Calculated properties

## trigonal SnBi₄Se₇ (tin bismuth selenide) in No. 164
rVV10 results
second-order elastic constant C33: 49.35 GPa
second-order elastic constant C44: 26.93 GPa
ν_VRH: 0.260

## tetragonal CoCuAl₂ intermetallic in No. 123, on the lattice of TiCuAl2
PBEsol+DMFT results
largest long-lived d-shell local moment in the paramagnetic state: 0.422 Bohr magnetons
maximum short-time (τ = 0) d-shell moment: 1.445 Bohr magnetons
mass enhancement m*/m: 1.575

## monoclinic GaAl₆N₃As₄ in No. 12
PBEsol results
electronic density of states near the Fermi level (within about 0.4 eV): 0.208 states/eV per atom

## rhombohedral CdSnSSe in No. 166
HSE03 results
computed smallest valence-to-conduction band gap at the same k-point: 0.883 eV

## Ti2Se in P63/mmc
optB88-vdW results
remark: without LO-TO splitting
highest optical phonon frequency at Γ: 339 cm-1

## rhombohedral ordered Cd₀.₆Mg₀.₄S₀.₂Se₀.₈ in No. 160
vdW-DF3-opt1 results
atomic volume: 26.9 Å³ per atom

## AlNiF6 in R-3
PBEsol+SOC results
computed energy band gap: 0.00 eV

## tetragonal CaMgLaAg intermetallic in No. 99
PBEsol results
c-axis resistivity–mean free path product: 41.09 10⁻¹⁶ Ω m²

## tetragonal BaPtZnGa₂ intermetallic in No. 119
PBEsol results
c-axis resistivity–mean free path product: 22.09 10⁻¹⁶ Ω m²

## rhombohedral Y₃ScO₆ (yttrium scandium oxide) in No. 148
PBEsol results
remark: without LO-TO splitting
highest optical phonon frequency at Γ: 628 cm-1

## WRu3 in Pmm2
MACE-MPA-0 (machine-learned potential) results
lowest zone-center optical phonon frequency (negative if imaginary): 98.31 cm-1

## orthorhombic MoPt intermetallic in No. 51, -2.4% biaxial strain in the (010) plane
SevenNet-l3i5 (machine-learned potential) results
remark: without LO-TO splitting
highest optical phonon frequency at Γ: 203 cm-1

## RbMgBi in P4/nmm, -2.25% biaxial strain in the (110) plane, other dimensions held
PET-OMat-S (machine-learned potential) results
E_strain: 5.238 meV/atom
direction-averaged in-plane stress σ_ip (positive for tension): -1.079 GPa

## monoclinic Mg₂CaI₆ (magnesium calcium iodide) in No. 12
HSE06+D3 results
atomic volume: 37.8 Å³ per atom

## monoclinic gallium vanadate (GaVO₄) in No. 13
OFR2 results
conduction-band effective mass: 1.56 m0

## delafossite copper aluminum oxide in No. 166, +2% uniaxial strain along [0001], other dimensions held
HSE06+BSE results
E_b (lowest direct exciton): 0.761 eV
energy of the first bright exciton: 3.585 eV
n at 589 nm including e–h interaction: 2.470

## trigonal GaSiO₃ in No. 162
PET-OMat-S (machine-learned potential) results
second-order elastic constant C44: 36.65 GPa
ν_VRH: 0.283
longitudinal sound speed in the polycrystalline material: 7.468 km/s
transverse sound velocity v_t of the polycrystalline aggregate: 4.109 km/s
θ_D from the mean sound velocity: 599.1 K

## rhombohedral ordered In₀.₇₅Al₀.₂₅As in No. 160
PET-MAD-S 1.6 (machine-learned potential) results
remark: without LO-TO splitting
highest optical phonon frequency at Γ: 363 cm-1

## IrAgCu2 in P4/mmm
HISS results
atomic volume: 13.8 Å³ per atom

## rhombohedral Al₆WO₁₂ (aluminum tungsten oxide) in No. 148
SCAN+rVV10 results
remark: doubtful
conduction-band effective mass: 6.49 m0

## rhombohedral scandium aluminate (ScAlO₃) in No. 161
HSE06 results
computed smallest valence-to-conduction band gap at the same k-point: 6.801 eV

## BaAs2B2O7 in R32
OFR2 results
computed smallest valence-to-conduction band gap at the same k-point: 4.306 eV

## rhombohedral ordered Mg₀.₅Zn₀.₅PbTe₂ in No. 160
MACE-MPA-0 (machine-learned potential) results
atomic volume: 39.1 Å³ per atom

## orthorhombic Cs₂SnBrI₃ in No. 71
PET-OMat-S (machine-learned potential) results
atomic volume: 51.8 Å³ per atom

## cubic V₃W₅ intermetallic in No. 229, +1.5% biaxial strain in the (110) plane, other dimensions held
r²SCAN results
remark: without LO-TO splitting
highest optical phonon frequency at Γ: 290 cm-1

## tetragonal Ti₃ZnAl₂ intermetallic in No. 123
SevenNet-l3i5 (machine-learned potential) results
atomic volume: 15.8 Å³ per atom

## trigonal Ca₃Zn₅O₈ (calcium zinc oxide) in No. 156
HSE03 results
computed energy band gap: 2.44 eV

## trigonal ordered BeZnS₁.₂₅Se₀.₇₅ in No. 156
r²SCAN results
remark: without LO-TO splitting
highest optical phonon frequency at Γ: 621 cm-1

## tetragonal Rb₂SrSnS₄ (rubidium strontium tin sulfide) in No. 121
GW (G0W0@LDA) results
computed energy band gap: 3.84 eV

## tetragonal Ag₂Cu₂TiTe₄ (silver copper titanium telluride) in No. 121, -1.5% biaxial strain in the (001) plane
r²SCAN results
computed smallest valence-to-conduction band gap at the same k-point: 1.227 eV

## cubic Ti₆AgAu intermetallic in No. 200
EAM (force field) results
highest Γ-point phonon frequency of the simulation cell: 371.2 cm-1
formation energy referenced to the Pm-3n phases of Ti₃Au and Ti₃Ag: -1.530 meV/atom

## monoclinic La₂Ag₂O₅ (lanthanum silver oxide) in No. 12, -3% biaxial strain in the (100) plane
PBEsol results
atomic volume: 14.3 Å³ per atom